Calculated properties

| formula | case | theory | remark | result |
|---|---|---|---|---|
| amorphous In-Ga mixed oxide with a molar In-to-Ga ratio of 1:5 | Ga atom (bonded to 4 O; to 5 O without the defect; 3.75 Å from the defect) at interstitial H (charge -1; as a hydroxyl; nearest metals Ga at 2.2 Å, Ga at 2.3 Å, In at 2.7 Å, Ga at 3.3 Å and Ga at 3.6 Å) | r²SCAN | such values missed their lab check; a learned potential made the glass; the structure isn't a minimum in HSE06; it may ionize in a larger cell; metals trap two of the electrons, and in HSE06 such forms are almost never as stable as charge +1 | ⁷¹Ga quadrupolar coupling constant C_Q 19.2 MHz; ηQ 0.77 |
| aqueous acid attack by H3O⁺ on cluster-modeled SiO2 (SiF3-OSi(OH)3) with hydrolytic Si-O bond rupture | with 2 extra explicit water molecules and 1 M etchant, via an associative route | ωB97M-V/SMD//B3LYP-D4 | this method missed its lab check; in ωB97M-V/SMD it lies below a neighboring minimum, so is no barrier from that side; probably too high, as the hydronium must stay beside the bond | Gibbs free energy of TS3 (H transfer) relative to the separated reactants at 25 °C 54.2 kJ mol⁻¹; G_rel of the 4th TS (H transfer, 25 °C, zero at separated reactants) 58.6 kJ mol⁻¹ |
| sapphire (alumina) | oxygen vacancy neighboring substitutional yttrium on the aluminum site, lowest-energy structure taken separately for each charge | HSE | not checked against measurements | formation energy relative to the unstrained crystal at -1.5% hydrostatic volume strain, defect charge 0 226 meV; formation energy relative to the unstrained crystal at +1.5% hydrostatic volume strain, defect charge 0 -229 meV; formation energy at -2% (001) biaxial strain relative to the unstrained crystal, q = 0 653 meV; formation energy at +2% (001) biaxial strain relative to the unstrained crystal, q = 0 -671 meV; formation enthalpy change of the defect in charge state 0 with uniaxial loading along [100] to -1% strain, preferred orientation 108 meV; formation enthalpy change of the defect in charge state 0 with uniaxial loading along [100] to +1% strain, preferred orientation -124 meV |
| an O dangling bond (backed by one Al) near the interface of amorphous Al2O3 on monolayer MoS2 | 0.9 Å into the amorphous Al2O3 from interface 2, total charge 0, reaction: O-H + H′2 → O-H′ + HH′ | RPBE | one path at one site in one model; not checked against measurements | initial-state energy EIS referenced to the isolated neutral passivated dangling bond and H2(g) 0.52 eV; ETS − [E(neutral passivated site) + E(H2, gas)] 2.26 eV; final-state energy minus the summed energies of the separate neutral passivated site and gas-phase H2 molecule 0.51 eV |
| Ge–Ge bond rupture on HF2⁻ attack in aqueous medium (germanium represented by the cluster GeH2(GeH3)–GeH3) | with 4 extra water molecules treated explicitly, 1 mol L⁻¹ etchant, direct pathway involving no adduct | PBE0-D3(BJ)/SMD//B3LYP-D4 | this method missed its lab check; the vibrations don't confirm a saddle | ΔG‡(TS2, H transfer) measured from the separated reactants at 25 °C 147.7 kJ mol⁻¹ |
| splitting of surface-bound Rh(CH2CHCH2)(CO)2 into surface-bound Rh(CH2CHCH)(CO)2 and H on the Al/Rh-terminated (110) face of RhAl already carrying 2.0 CH3CH(CH2)CH3 adsorbates per square nanometer | 1.01 nm² of surface per periodic cell | RPBE//rev-vdW-DF2 | the layer rearranges into a higher form than its reference, and a lower one may exist; the barrier may be too high, as the path starts above the reactants' lowest state | energy barrier for the surface reaction from the adsorbed initial state 0.97 eV |
| α-cristobalite SiO2(101) with a single-silanol density of 4.9 nm⁻² | band of the N-C stretch of CH3 bonded to N (one mode per cell) at the reacting site after the step O-HfCl3* + MeNH2 → O-HfCl2(NHMe)* + HCl (earlier: HfCl4 binds at O-H and loses Cl as HCl), cell covering 1.6 square nanometres | r²SCAN+rVV10 | the product may have lower forms | bond length averaged over the stretching bonds 1.470 Å; longitudinal Cartesian force constant between the bonded atoms 19.0 eV/Å²; proportion of the band due to the named motion 73 % |
| NH2-functionalized Si(100)-(2×1) with one NH2/H pair on each dimer, identically oriented throughout the row | reaction N-H* + Sn(NMe2)4 → N-Sn(NMe2)3* + HNMe2 (first ligand exchange), calculated in a cell of 1.18 square nanometers | rev-vdW-DF2//r²SCAN+rVV10 | r2SCAN+rVV10 missed its lab check on barriers | intrinsic activation energy (adsorbed state to transition state) 0.46 eV; ΔETS (vs. separated reactants) -0.37 eV; reverse activation energy relative to the adsorbed products 0.40 eV; effective activation barrier E_eff (maximum height of any state above any preceding state, desorption included) 0.46 eV |
| the reaction SiHBr2* → SiBr2* + H* on Si-terminated hexagonal MoSi2(10-11) | - | r²SCAN+rVV10//rev-vdW-DF2 | the same calculation in rev-vdW-DF2 missed its lab check; the surface itself rearranges; a bond is so stretched that an adsorbate may be little more than its pieces; no saddle, as the path falls straight to the products | top of the proposed energy profile, referenced to the adsorbed reactant 0.18 eV |
| CdTe:N (F-43m, N_N = 4.5×10²⁰ cm⁻³, 3.12% of Te sites) | without spin-orbit coupling, r2SCAN+rVV10 cell size and shape kept as before doping, periodically spaced neutral dopants | LAK on r²SCAN geometries | the same calculation in HSE06 missed its lab check | Moss–Burstein shift from rigid-band doping of the pure host to the same hole concentration 0.250 eV; Drude effective mass for an equal density of holes in the rigid bands of the undoped host 0.619 m0; unscreened Drude plasma frequency of the pure host with equivalent rigid-band hole doping 1.00 eV |
| pristine rutile TiO2(110) | O atom (in ClMoO2; bonded to Mo) of reacted MoO2Cl2 (split into ClMoO2 (on O and Ti) and Cl (on Ti)), coverage 0.87 × 10¹⁴ cm⁻² | r²SCAN ΔSCF on r²SCAN+rVV10 geometries | its lab check passed, but had no case like this; other products may be lower | O 1s binding energy (referenced to the vacuum level of the adsorbate-free surface, calibrated to one measured line) 537.11 eV; O 1s binding energy shift relative to the substrate peak 1.05 eV; O 1s initial-state shift vs. the substrate line 0.74 eV; ΔBE_final(O 1s) vs. substrate peak 0.31 eV |
| the reaction Rh(C2H4)2(Cp)* → Rh(C2H4)2* + (Cp)* on Rh(111) precovered with 1.9 (Cp) per nm² | 1.57 nm² cell | r²SCAN+rVV10//rev-vdW-DF2 | the same calculation in rev-vdW-DF2 missed its lab check on clean surfaces' barriers; the energy of spin polarization is rev-vdW-DF2's; any barrier to entering the layer is left out; only an estimate, as no saddle converged; the slab's lower magnetic state isn't used | TS energy vs. gas-phase reactant -0.42 eV |